First-principles data

baddeleyite-type HfO2, diffusion of interstitial vanadium, path: the lowest for long-range travel along one line, charge +2 by r²SCAN (remark: a rival form or path lies close; the supercell may bias an open shell's anisotropy; not checked against measurements) => slope of migration energy vs. tensile biaxial strain in the (001) plane -132 meV/%, change in migration barrier per unit tensile strain, uniaxial stress along [100] -116 meV/%
β-Si3N4, diffusion of interstitial iron, path: the lowest for long-range travel along one line, charge 0 by GGA-PBEsol (remark: the supercell may bias an open shell's anisotropy; not checked against measurements) => slope of migration energy vs. tensile biaxial strain in the (001) plane -103 meV/%, min. dE_m/dε over orientations (uniaxial stress ∥ [100], tensile ε > 0) -70 meV/%, maximum strain derivative of the migration barrier over orientations, uniaxial stress along [100] (tensile strain positive) 8 meV/%